1. orthorhombic Na5MoNO4 (Cmcm), Ge(N) center, 1 out of 4: DFT-r2SCAN ΔE_sub 3.2 eV